DFT results

amorphous In-Ga-Zn oxide (In:Ga:Zn = 4:2:3), O atom (bonded to 3 In and 1 Ga; 2.89 Å from the defect) at an O vacancy (charge 0; the missing O was bonded to 2 In, 1 Ga and 1 Zn; nearest metals In at 1.7 Å, Zn at 1.9 Å, In at 2.5 Å, Ga at 2.6 Å and Zn at 3.5 Å)
functional: HSE06 on r2SCAN geometries
remark: such values missed their lab check; a learned potential made the glass; it may ionize in a larger cell; the sign means little, as η is near 1
quadrupole coupling C_Q of ¹⁷O: 3.13 MHz

In-Ga-Zn oxide (amorphous, 2:1:2 metal atomic ratio), O atom (bonded to 1 In, 1 Ga and 2 Zn; 2.96 Å from the defect) at an O vacancy holding one H (charge +1; as H on metal; the missing O was bonded to 2 In, 1 Ga and 1 Zn; nearest metals Zn at 1.9 Å, In at 2.2 Å, Ga at 2.4 Å, In at 2.6 Å and Zn at 3.1 Å)
functional: r2SCAN
remark: such values missed their lab check; a learned potential made the glass
quadrupole coupling C_Q of ¹⁷O: -1.35 MHz
field-gradient asymmetry η: 0.66